a (112)-oriented La₃MoN₅ surface in No. 140 (terminated by half a plane of La₄N₂, with 2 N beneath, from the bulk band edges) was studied in r2SCAN meta-GGA, where its CBM depth below vacuum equals 1.2 eV.